First-principles data

r²SCAN run on BiAlIrO6 (P312) finished: maximum atomic magnetic moment μ_max = 1.01 μ_B, saturation magnetic polarisation J_s = 0.00 T, magnetic energy difference ΔE = E_other − E_FM (lowest-energy other order) = -98 meV per magnetic atom
r²SCAN+U run on NiCs4O2Br3 (P-1, no. 2) (remark: the magnetic order is undecided) finished: maximum atomic magnetic moment μ_max = 0.81 μ_B, saturation magnetic polarisation J_s = 0.03 T, magnetic energy difference ΔE = E_other − E_FM (lowest-energy other order) = 0.0 meV per magnetic atom
r²SCAN run on Fe5CoP2 (P1) finished: maximum atomic magnetic moment μ_max = 2.77 μ_B, saturation magnetic polarisation J_s = 1.66 T, spin polarization ratio at the Fermi energy (absolute value) = 54 %, magnetic energy difference ΔE = E_other − E_FM (lowest-energy other order) = 30 meV per magnetic atom
HSE run on CaMnTc2O6 (calcium manganese technetium oxide) (R3, no. 146) finished: maximum atomic magnetic moment μ_max = 4.21 μ_B, saturation magnetic polarisation J_s = 0.51 T
r²SCAN run on KLa2V3O9 (potassium lanthanum vanadium oxide) (C2/m, no. 12) finished: maximum atomic magnetic moment μ_max = 0.93 μ_B, saturation magnetic polarisation J_s = 0.00 T, spin polarization ratio at the Fermi energy (absolute value) = 0.0 %
r²SCAN run on ThCo3Ni2 (Cmmm) finished: maximum atomic magnetic moment μ_max = 1.76 μ_B, saturation magnetic polarisation J_s = 0.66 T, spin polarization ratio at the Fermi energy (absolute value) = 65 %, magnetic energy difference ΔE = E_other − E_FM (lowest-energy other order) = 35 meV per magnetic atom
r²SCAN run on ThMnP (thorium manganese phosphide) (Pnma, no. 62) finished: maximum atomic magnetic moment μ_max = 3.37 μ_B, saturation magnetic polarisation J_s = 0.61 T, spin polarization ratio at the Fermi energy (absolute value) = 26 %, magnetic energy difference ΔE = E_other − E_FM (lowest-energy other order) = 21 meV per magnetic atom
r²SCAN+U run on Rb2UCl4F2 (C2/m) (remark: the magnetic order is undecided) finished: maximum atomic magnetic moment μ_max = 1.60 μ_B, saturation magnetic polarisation J_s = 0.09 T, magnetic energy difference ΔE = E_other − E_FM (lowest-energy other order) = 0.0 meV per magnetic atom
r²SCAN+U run on Ni6CoO7 (nickel cobalt oxide) (R3m, no. 160) finished: maximum atomic magnetic moment μ_max = 2.30 μ_B, saturation magnetic polarisation J_s = 0.00 T, magnetic energy difference ΔE = E_other − E_FM (lowest-energy other order) = -91 meV per magnetic atom
r²SCAN run on SrReF6 (Fm-3m) finished: maximum atomic magnetic moment μ_max = 1.49 μ_B, saturation magnetic polarisation J_s = 0.00 T, magnetic energy difference ΔE = E_other − E_FM (lowest-energy other order) = -1 meV per magnetic atom
r²SCAN run on Be2FeN2 (beryllium iron nitride) (P-3m1, no. 164) finished: maximum atomic magnetic moment μ_max = 3.42 μ_B, saturation magnetic polarisation J_s = 0.00 T, spin polarization ratio at the Fermi energy (absolute value) = 0.0 %, magnetic energy difference ΔE = E_other − E_FM (lowest-energy other order) = -34 meV per magnetic atom
r²SCAN run on K2CoMn2S4 (potassium cobalt manganese sulfide) (C222, no. 21) finished: maximum atomic magnetic moment μ_max = 4.02 μ_B, saturation magnetic polarisation J_s = 0.00 T